Computed values

compound  case  theory  remark  adsorption energy before reaction (negative if bound) [eV]  reaction energy (from the separated reactants to the separated products) [eV]  reaction energy (from the separated reactants to the separated products, at the best site found) [eV]  reaction energy (from the separated reactants to the adsorbed products, before desorption) [eV]  desorption energy of the gaseous product [eV]
α-cristobalite SiO2(101) with 4.9 Q3 silanols (single Si-OH) per nm²  reaction O-Ge(OEt)3* + Sb(SiMe3)3 → O-Ge(OEt)2(Sb(SiMe3)2)* + SiMe3(OEt) (ligand swap with a co-reactant; following O-H* + Ge(OEt)4 → O-Ge(OEt)3* + EtOH; the grafted Ge is bonded to one O of the surface), 1.63 nm² cell  rev-vdW-DF2//r2SCAN+rVV10  not checked against measurements  -0.66  -1.09  -1.34  -1.86  0.77